{"formula": "Ta((CH3)3CN)(N(CH3)2)2N adsorbed on N-terminated ε-TaN(10-11)", "xc": "rev-vdW-DF2", "minimum bond length from adsorbed-species tantalum to surface nitrogen [Å]": 2.20, "shortest bond from adsorbate Ta to surface Ta [Å]": 3.09, "minimum bond length from adsorbed-species nitrogen to surface tantalum [Å]": 2.03, "d_max(C-C) within the adsorbate [Å]": 1.54, "r_max(Ta–N), adsorbate-internal bonds [Å]": 2.04, "r_max(C–N), adsorbate-internal bonds [Å]": 1.49}
{"formula": "TaCl5 adsorption on NH2- and H-covered Si(100)-2×1, one NH2 and one H per dimer, all NH2 on the same side of the row", "case": "adsorbed as the whole molecule, 0.85 per square nanometre", "xc": "r2SCAN+rVV10", "min. d(Ta–N), adsorbate Ta to surface N [Å]": 2.27, "minimum H-bond length, surface N-H···Cl (H···acceptor distance) [Å]": 2.48, "largest Ta-Cl bond length change, adsorbed minus free molecule [Å]": 0.088}